DFT results

r²SCAN+U+rVV10 gives hexagonal RbVCl₃ (space group P6₃/mmc) an elastic modulus c11 of 43.5 GPa, an elastic modulus c12 of 14.4 GPa, an elastic modulus c13 of 9.8 GPa, an elastic modulus c33 of 53.4 GPa and an elastic modulus c44 of 1.1 GPa. r2SCAN meta-GGA predicts that RbK2AgO2 (space group Pnnm) has an elastic modulus c44 of 14.8 GPa, an elastic modulus c55 of 13.9 GPa and an elastic modulus c66 of 26.9 GPa.